Calculated properties

## monoclinic Na2LuInO4 (sodium lutetium indium oxide) [C2/m]
r2SCAN+rVV10 results
magnetic moment: 0.00 Bohr magnetons per atom

## thortveitite-type Mg2As2O7 [C2/m]
r2SCAN results
magnetic moment: 0.00 Bohr magnetons per atom

## monoclinic BaAsS3 [P2_1/c]
r2SCAN+rVV10 results
magnetic moment: 0.00 Bohr magnetons per atom

## trigonal Tb2CdTl3 intermetallic [P3m1]
PBEsol results
remark: 4f moments left out
magnetic moment: 0.00 Bohr magnetons per atom